Computed values

At the PBEsol level, Mn6NiAlC2 in P4/mmm shows a bulk modulus of 199 GPa. According to PET-OMat-S (machine-learned potential), LaMn4Ga8 in I4/mmm has a bulk modulus of 75 GPa. At the PBEsol level, HfMoN2 in P4/mmm (on the lattice of TiMoN2) shows a bulk modulus of 487 GPa. At the GFN1-xTB (tight binding) level, In4GaAlN6 in Cm shows a bulk modulus of 83 GPa. At the MACE-MPA-0 (machine-learned potential) level, TiSiO4 in Cmmm (on the lattice of HfSiO4) shows a bulk modulus of 146 GPa. At the PBEsol level, Cu in Fm-3m shows a bulk modulus of 172 GPa. Experimentally, it has a bulk modulus of 138 GPa (fcc). At the PET-OMAD-S (machine-learned potential) level, TiNbN2 in P-6m2 shows a bulk modulus of 272 GPa. According to PBEsol, Mg2AsCl in R3m has a bulk modulus of 29 GPa.